DFT results

When ordered Ge0.375Si0.625 (Pmm2) (under biaxial strain of +3% in the (001) plane) is calculated with PBE0 (remark: doubtful: the step to a band edge, which was taken from another method's bands, may not hold here), the calculated VBM–CBM gap is 1.1 eV.
We ran PBE0 on silicon dioxide (SiO2) (P6222) (uniaxial [0001] strain of -2.25%) and found that its calculated VBM–CBM gap is 8.1 eV. In experiments on unstrained SiO2 (quartz, P3121), the band gap is 9.0 eV (approximate).